Simulation summary

Q: What does r2SCAN meta-GGA give for a Ga atom (neighbours O at 1.83, 1.84 and 1.86 Å; H at 1.63 Å; nearest metal Ga at 2.84 Å; 1.63 Å from the defect) at an O vacancy holding one H (charge +1; as H on metal; the missing O was bonded to 2 In and 2 Ga; nearest metals Ga at 1.9 Å, In at 2.1 Å, In at 2.3 Å, Ga at 2.5 Å and Ga at 3.7 Å) in amorphous In-Ga oxide (In:Ga = 1:2) (remark: not checked against measurements; a learned potential made the glass; the structure isn't a minimum in HSE06; without the cell's charged background, about 0.2 eV higher per unit of positive charge; with the core hole its sign may differ)?
A: The initial-state gallium 1s core-electron binding energy minus its mean value in the film without defects is 0.43 eV and the initial-state Ga 1s core-level shift (CLS) from the same atom's binding energy in the pristine structure is 0.17 eV.

Task: estimate the r2SCAN meta-GGA result for a Ga atom (bonded to 4 O; 3.24 Å from the defect) at an O vacancy (charge +2; the missing O was bonded to 1 Ga and 3 Zn; nearest metals Ga at 2.1 Å, Zn at 2.7 Å, Zn at 2.8 Å, Zn at 2.9 Å and Ga at 3.2 Å) in amorphous Ga-Zn-O with Ga:Zn = 1:1 (remark: not checked against measurements; a learned potential made the glass; includes a lasting rearrangement of the glass; without the cell's charged background, about 0.2 eV higher per unit of positive charge; with the core hole its sign may differ).
Answer: initial-state gallium 1s core-electron binding energy minus its mean value in the film without defects -0.04 eV and initial-state Ga 1s core-level shift (CLS) from the same atom's binding energy in the pristine structure 0.14 eV

Task: estimate the r2SCAN meta-GGA result for a Ga atom (neighbours O at 1.82, 1.83, 1.84 and 1.88 Å; nearest metal Ga at 3.04 Å; 2.37 Å from the defect) at interstitial H (charge +1; as a hydroxyl; nearest metals Ga at 2.4 Å, In at 2.5 Å, Ga at 2.5 Å, Ga at 2.8 Å and Ga at 3.0 Å) in amorphous In-Ga-Zn-O (In:Ga:Zn = 2:3:1) (remark: not checked against measurements; a learned potential made the glass; includes a lasting rearrangement of the glass; without the cell's charged background, about 0.2 eV higher per unit of positive charge; with the core hole its sign may differ).
Answer: initial-state gallium 1s core-electron binding energy minus its mean value in the film without defects 0.09 eV and initial-state Ga 1s core-level shift (CLS) from the same atom's binding energy in the pristine structure 0.34 eV

Task: estimate the r2SCAN meta-GGA result for a Ga atom (bonded to 4 O; 3.17 Å from the defect) at interstitial H (charge -1; as H on metal; nearest metals In at 2.0 Å, In at 2.0 Å, Zn at 2.6 Å, Zn at 3.0 Å and Ga at 3.2 Å) in amorphous In-Ga-Zn-O (In:Ga:Zn = 5:1:3) (remark: not checked against measurements; a learned potential made the glass; usually not the lowest form at this charge; without the cell's charged background, about 0.2 eV higher per unit of positive charge; with the core hole its sign may differ).
Answer: initial-state gallium 1s core-electron binding energy minus its mean value in the film without defects 0.33 eV and initial-state Ga 1s core-level shift (CLS) from the same atom's binding energy in the pristine structure 0.12 eV

Task: estimate the r2SCAN meta-GGA result for a Ga atom (neighbours O at 1.83, 1.83, 1.85 and 1.89 Å; nearest metal Ga at 2.85 Å; 3.35 Å from the defect) at interstitial H (charge +1; as a hydroxyl; nearest metals Zn at 2.4 Å, Ga at 2.5 Å, Ga at 2.8 Å, Ga at 2.8 Å and Ga at 2.9 Å) in amorphous Ga-Zn-O with Ga:Zn = 2:1 (remark: not checked against measurements; a learned potential made the glass; includes a lasting rearrangement of the glass; without the cell's charged background, about 0.2 eV higher per unit of positive charge; with the core hole its sign may differ).
Answer: initial-state gallium 1s core-electron binding energy minus its mean value in the film without defects 0.30 eV and initial-state Ga 1s core-level shift (CLS) from the same atom's binding energy in the pristine structure 0.35 eV

Task: estimate the r2SCAN meta-GGA result for a Ga atom (bonded to 5 O; 3.74 Å from the defect) at an O vacancy (charge +2; the missing O was bonded to 4 Ga; nearest metals Ga at 2.1 Å, Ga at 2.2 Å, Ga at 2.3 Å, Ga at 2.5 Å and Ga at 3.4 Å) in a-Ga2O3 (remark: not checked against measurements; a learned potential made the glass; without the cell's charged background, about 0.2 eV higher per unit of positive charge; with the core hole its sign may differ).
Answer: initial-state gallium 1s core-electron binding energy minus its mean value in the film without defects 0.20 eV and initial-state Ga 1s core-level shift (CLS) from the same atom's binding energy in the pristine structure 0.21 eV

Task: estimate the r2SCAN meta-GGA result for a Ga atom (neighbours O at 1.83, 1.83, 1.85 and 1.85 Å; nearest metal Ga at 3.09 Å) in amorphous In-Ga-O with In:Ga = 1:1 (quenched sample no. 5, free of defects) (remark: not checked against measurements; a learned potential made the glass).
Answer: initial-state gallium 1s core-electron binding energy minus its mean value in the film without defects -0.10 eV

Task: estimate the r2SCAN meta-GGA result for a Ga atom (bonded to 4 O; 2.41 Å from the defect) at interstitial H (charge -1; as a hydroxyl; nearest metals Ga at 2.4 Å, Zn at 2.4 Å, In at 2.5 Å, In at 2.8 Å and Ga at 3.3 Å) in a-InGaZnO4 (cooling rate 3 K/ps) (remark: not checked against measurements; a learned potential made the glass; it may ionize in a larger cell; metals trap two of the electrons, and in HSE06 such forms are almost never as stable as charge +1; includes a lasting rearrangement of the glass; without the cell's charged background, about 0.2 eV higher per unit of positive charge; with the core hole its sign may differ).
Answer: initial-state gallium 1s core-electron binding energy minus its mean value in the film without defects -0.07 eV and initial-state Ga 1s core-level shift (CLS) from the same atom's binding energy in the pristine structure 0.08 eV

Q: What does r2SCAN meta-GGA give for a Ga atom (bonded to 5 O; 3.50 Å from the defect) at an O vacancy with one H 3.9 Å away (charge -1; as H on metal; the missing O was bonded to 2 Ga and 1 Zn; the metals nearest to the vacant site are Ga at 1.3 Å, Ga at 2.1 Å, In at 2.1 Å, Ga at 3.3 Å and Ga at 3.4 Å) in amorphous In-Ga-Zn-O (In:Ga:Zn = 1:2:1) (remark: not checked against measurements; a learned potential made the glass; metals trap two of the electrons, and in HSE06 such forms are almost never as stable as charge +1; without the cell's charged background, about 0.2 eV higher per unit of positive charge; with the core hole its sign may differ)?
A: The initial-state gallium 1s core-electron binding energy minus its mean value in the film without defects is 0.21 eV and the initial-state Ga 1s core-level shift (CLS) from the same atom's binding energy in the pristine structure is -0.09 eV.

Task: estimate the r2SCAN meta-GGA result for a Ga atom (bonded to 5 O; to 4 O without the defect; 3.44 Å from the defect) at an O vacancy holding one H (charge +1; as H on metal; the missing O was bonded to 3 Ga; nearest metals Ga at 1.8 Å, Ga at 1.8 Å, Ga at 3.3 Å, Ga at 3.4 Å and Ga at 3.4 Å) in amorphous In-Ga-Zn-O (In:Ga:Zn = 1:3:2) (remark: not checked against measurements; a learned potential made the glass; without the cell's charged background, about 0.2 eV higher per unit of positive charge; with the core hole its sign may differ).
Answer: initial-state gallium 1s core-electron binding energy minus its mean value in the film without defects -0.61 eV and initial-state Ga 1s core-level shift (CLS) from the same atom's binding energy in the pristine structure -0.59 eV

Task: estimate the r2SCAN meta-GGA result for a Ga atom (bonded to 5 O; 2.38 Å from the defect) at an O vacancy holding two H (charge +2; as one H on metal and a hydroxyl; the missing O was bonded to 3 In; nearest metals In at 2.1 Å, In at 2.1 Å, In at 2.2 Å, In at 3.0 Å and In at 3.5 Å) in amorphous In-Ga-Zn-O (In:Ga:Zn = 4:1:1) (remark: not checked against measurements; a learned potential made the glass; the structure isn't a minimum in HSE06; without the cell's charged background, about 0.2 eV higher per unit of positive charge; with the core hole its sign may differ).
Answer: initial-state gallium 1s core-electron binding energy minus its mean value in the film without defects 0.60 eV and initial-state Ga 1s core-level shift (CLS) from the same atom's binding energy in the pristine structure 0.38 eV

Q: What does r2SCAN meta-GGA give for a Ga atom (neighbours O at 1.84, 1.86, 1.96 and 2.03 Å; H at 1.75 Å; nearest metal In at 2.97 Å; 1.75 Å from the defect) at an O vacancy holding one H (charge +1; as H on metal; the missing O was bonded to 2 In and 2 Ga; nearest metals Ga at 2.0 Å, In at 2.0 Å, In at 2.2 Å, Ga at 2.5 Å and Ga at 3.7 Å) in amorphous In-Ga-O with In:Ga = 2:1 (remark: not checked against measurements; a learned potential made the glass; without the cell's charged background, about 0.2 eV higher per unit of positive charge; with the core hole its sign may differ)?
A: The initial-state gallium 1s core-electron binding energy minus its mean value in the film without defects is 0.06 eV and the initial-state Ga 1s core-level shift (CLS) from the same atom's binding energy in the pristine structure is 0.27 eV.